crystal  symmetry  theory  result
Sr₃Ca₅Mn₈O₂₃  Pm, monoclinic  r2SCAN+U  saturation magnetisation μ_0M_s 0.36 T; spin polarization of the density of states at the Fermi level 56 %
Cs₄KPu₃Cl₁₂  Im3̄m, cubic  r2SCAN+U  plutonium site moment 5.19 μB
Ca₂Ir₂GaSn₃  Cm, monoclinic  r²SCAN  Ca 3d PDOS at E_F (states/eV/Ca atom) 0.29; Ir 5d PDOS at E_F (states/eV/Ir atom) 0.42; Ga 4s PDOS at E_F (states/eV/Ga atom) 0.040; Ga 4p PDOS at E_F (states/eV/Ga atom) 0.31; Sn 5s PDOS at E_F (states/eV/Sn atom) 0.037; Sn 5p PDOS at E_F (states/eV/Sn atom) 0.34
MnCoAs₂  P3̄m1, trigonal  r²SCAN  E_form -0.34 eV atom⁻¹
Sr3LaCu2O8  Amm2  r²SCAN  unscreened Drude plasma frequency ħω_p 3.42 eV; unscreened plasma energy (minimum over polarisation directions) 0.86 eV; lowest plasmon excitation energy 3.05 eV; energy width of the transparent range above the plasmon 0.00 eV; solar absorptivity of the opaque material 56 %; T_vis of a 10 nm film 64 %
LaCeMg₂Hg₄  R3̄m, rhombohedral  r²SCAN  V/N 24.9 Å³ per atom
RbGaCl₄  Pnma, orthorhombic  r2SCAN+rVV10 shifted to the HSE06 gap  index of refraction along a at a wavelength of 589 nm 1.67; n_b(589 nm) 1.66; c-axis refractive index at 589 nm 1.66
KTlMnBr₄  P2₁/m, monoclinic  r2SCAN+U+rVV10  V/N 33.1 Å³ per atom
CaCrO4  I41/a  HSE  computed E_g (direct) 3.65 eV; computed E_g (with SOC) 3.58 eV
C9H18Cl2N6OS  P-1  r2SCAN+rVV10  V/N 9.8 Å³ per atom
Fr₂TlCuF₆  Fm3̄m, cubic  r²SCAN  size of the Cu NMR quadrupolar coupling C_Q 0.072 MHz; highest zero-field quadrupole resonance frequency of the Cu nuclei 0.036 MHz; principal EFG component V_zz at the F site 13.2 ×10²¹ V/m²; EFG asymmetry parameter η at the F site 0.00
La₆RuPdPt₂  R3, rhombohedral  r²SCAN  imaginary part of the interband dielectric function at 0.5 eV 58; imaginary part of the interband dielectric function at 0.75 eV 42; imaginary part of the interband dielectric function at 1 eV 35; imaginary part of the interband dielectric function at 1.25 eV 28; imaginary part of the interband dielectric function at 1.5 eV 23; imaginary part of the interband dielectric function at 2 eV 16
Co₆RhIr  P6̄m2, hexagonal  HSE  computed VBM–CBM gap 0.00 eV
CaY₄Bi₅  Immm, orthorhombic  r2SCAN+rVV10  optical reflectivity R at 450 nm 37 %; optical reflectivity R at 550 nm 33 %; optical reflectivity R at 633 nm 34 %; optical reflectivity R at 650 nm 35 %
Rb₂Sn₂(NH₃)  P2₁/c, monoclinic  r2SCAN+rVV10  E_form -0.39 eV atom⁻¹
USnTe4  Cmc21  r2SCAN+rVV10  computed VBM–CBM gap 0.24 eV
In₂VCl₂F₂  C2/m, monoclinic  r2SCAN+U+rVV10  principal EFG component V_zz at the In site -5.58 ×10²¹ V/m²; EFG asymmetry parameter η at the In site 0.14; size of the In NMR quadrupolar coupling C_Q 104 MHz; highest zero-field quadrupole resonance frequency of the In nuclei 17.3 MHz; principal EFG component V_zz at the V site -2.22 ×10²¹ V/m²; EFG asymmetry parameter η at the V site 0.04
Y₃Mg₂RhIr₂Sn  Amm2, orthorhombic  r²SCAN  mean atoms-in-molecules (AIM) basin volume for Y 15.6 Å³; mean atoms-in-molecules (AIM) basin volume for Mg 7.0 Å³; mean atoms-in-molecules (AIM) basin volume for Rh 33.7 Å³; mean atoms-in-molecules (AIM) basin volume for Ir 34.8 Å³; mean atoms-in-molecules (AIM) basin volume for Sn 22.8 Å³
ordered Ba₀.₇₅Sr₀.₂₅Zn  P4/mmm, tetragonal  r²SCAN  mean atoms-in-molecules (AIM) basin volume for Ba 31.1 Å³; mean atoms-in-molecules (AIM) basin volume for Sr 22.5 Å³; mean atoms-in-molecules (AIM) basin volume for Zn 36.4 Å³
Cs₃SnF₇  P4/mbm, tetragonal  r²SCAN  Cs 5p PDOS per atom integrated over occupied states 5.9; normalized first moment of the occupied Cs 5p projected density of states about the VBM -5.82 eV; Sn 5s PDOS per atom integrated over occupied states 0.5; normalized first moment of the occupied Sn 5s projected density of states about the VBM -7.09 eV; Sn 5p PDOS per atom integrated over occupied states 0.7; normalized first moment of the occupied Sn 5p projected density of states about the VBM -4.70 eV
In3O3N  R-3m  r²SCAN  computed E_g (direct) 0.55 eV
Ni₅Cu₆Zn  Cmmm, orthorhombic  r²SCAN  worst-axis resistivity scaling figure of merit ρ_0 × λ 12.2 ×10⁻¹⁶ Ω m²
YHgTe₂  P1̄, triclinic  r2SCAN+rVV10  normalized first moment of the occupied Te 5p projected density of states about the VBM -2.07 eV
AuSn₄P₂  C2/m, monoclinic  r2SCAN+rVV10  stiffness matrix element C44 18.1 GPa; stiffness matrix element C55 30.9 GPa; stiffness matrix element C66 17.2 GPa; stiffness matrix element C15 -7.6 GPa; stiffness matrix element C25 -2.8 GPa; stiffness matrix element C35 -7.8 GPa
RhSe4  P21/c  r2SCAN+rVV10  Rh 4d PDOS per atom integrated over occupied states 8.0; normalized first moment of the occupied Rh 4d projected density of states about E_F -2.91 eV; Se 4p PDOS per atom integrated over occupied states 4.1; normalized first moment of the occupied Se 4p projected density of states about E_F -3.28 eV
Sr₂Bi₂Se₅  P3̄m1, trigonal  HSE  computed VBM–CBM gap 1.24 eV
Ta₃CP  Cmcm, orthorhombic  r²SCAN  Ta 5d PDOS per atom integrated over occupied states 4.1; normalized first moment of the occupied Ta 5d projected density of states about E_F -3.71 eV; C 2p PDOS per atom integrated over occupied states 3.3; normalized first moment of the occupied C 2p projected density of states about E_F -5.08 eV; P 3p PDOS per atom integrated over occupied states 3.6; normalized first moment of the occupied P 3p projected density of states about E_F -5.72 eV
KCaMoCl₆  P3̄1c, trigonal  r2SCAN+U+rVV10  m*_DOS (electrons) 16 m₀; conduction-band effective DOS at 300 K 1.6e+21 per cm³; energy distance to the next-lowest conduction band with the same spin orientation 0.00 eV; spin splitting between the conduction band edges 0.39 eV; valence-band hole effective mass 5.8 m₀; DOS effective mass m*_DOS (holes) 9.1 m₀
MgCuSn2P4  I-4  r²SCAN  mean interband ε″ (800–2500 nm) 6.0
LaAu₂GaGe  P4/nmm, tetragonal  HSE  computed VBM–CBM gap 0.00 eV
Ca₄CuAu₃  Pmm2, orthorhombic  r²SCAN  principal EFG component V_zz at the Cu site -3.65 ×10²¹ V/m²; EFG asymmetry parameter η at the Cu site 0.81; size of the Cu NMR quadrupolar coupling C_Q 19.4 MHz; highest zero-field quadrupole resonance frequency of the Cu nuclei 10.7 MHz
CsAg₂AuS₂  C2/m, monoclinic  HSE  computed VBM–CBM gap 2.56 eV